Computed values

We ran rVV10 on NbW3Se5Te3 (P3m1) and found that its computed band gap is 0.00 eV.
When LaCu3P2 (P-3m1) is calculated with PBEsol, the cell volume per atom is 15.5 Å³ per atom.
When CoAu2In2 (P3m1) is calculated with HSE06 (remark: doubtful), the E_form is -0.16 eV/atom.
When CuNi2InSb (P3m1) is calculated with PET-OMat-S (machine-learned potential), the G_H is 44.98 GPa, the Hill Young's modulus E_H is 118.9 GPa, the second-order elastic constant C11 is 180.0 GPa, the second-order elastic constant C12 is 104.9 GPa, the second-order elastic constant C13 is 62.32 GPa and the second-order elastic constant C33 is 186.0 GPa.
When Pd2Ge (P-62m) (with the lattice vectors of Ni2Ge) is calculated with r²SCAN, the ⟨d_NN⟩ is 2.382 Å and the average distance from the Pd site to its first coordination shell is 2.601 Å.
We ran TASK on In3S4 (Fd-3m) ((001) in-plane biaxial strain of -1%) and found that its density of states within about 0.4 eV of the Fermi energy is 0.334 states/eV per atom.
When K2Cd2STeSe (Cm) (+1.5% biaxial strain in (001), no Poisson relaxation) is calculated with r²SCAN, the E(ε) − E(0) is 1.577 meV per atom and the average in-plane stress (tensile positive) is 0.664 GPa.
When Au3InSb2 (Cmcm) is calculated with PBEsol, the cell volume per atom is 22.7 Å³ per atom.
When Ge6SnSe8 (R-3) (shear strain of +1.2% between the [1-100] and [0001] directions) is calculated with LAK (remark: doubtful), the hole effective mass m_h* harmonically averaged over directions is 1.001 m_e.
We ran r²SCAN on LaB6 (Pm-3m) and found that its volumetric mass density is 4.725 g/cm^3, its ⟨d_NN⟩ is 1.860 Å, its a-axis lattice constant is 4.153 Å and its mean distance d_avg of the 24 nearest atoms from the La site is 3.052 Å. Experimentally, LaB6 (Pm-3m) has a density of 4.73 g/cm³ and a = 4.153 Å (cubic, CsCl type).
When Ag2POF5 (Imm2) is calculated with PBEsol, the electron effective mass m* is 0.56 m_e.
When SnC (P6_3mc) (-0.8% uniaxial strain parallel to [11-20]) is calculated with LDA, the hole effective mass m_h* harmonically averaged over directions is 0.244 m_e, the E(ε) − E(0) is 0.773 meV per atom and the longitudinal stress in uniaxial tension (+) or compression (−) is -1.934 GPa.
When Al2B2NAs3 (Amm2) is calculated with PBEsol, the computed band gap is 0.00 eV.
We ran PBEsol on V7Cu (I4/mmm) and found that its density of states within about 0.2 eV of the Fermi energy is 1.179 states/eV per atom, its G_H is 53.32 GPa, its Hill Young's modulus E_H is 146.6 GPa, its second-order elastic constant C11 is 274.4 GPa, its second-order elastic constant C12 is 156.8 GPa and its second-order elastic constant C13 is 154.3 GPa.
We ran WC on LuCu2As2 (P-3m1) and found that its density of states within about 0.2 eV of the Fermi energy is 0.397 states/eV per atom.
We ran mBEEF on La4SiSbTe2 (Imma) (remark: doubtful: it includes the strain energy of another functional's geometry) and found that its E_form is -1.41 eV/atom.